Calculated properties

Zn4S3O in Pm-3m / PET-OMAD-S (machine-learned potential) (remark: doubtful: the cell and its end members may not have kept one structure) / mixing energy relative to ZnO and ZnS in the Fm-3m structure: 154.4 meV/atom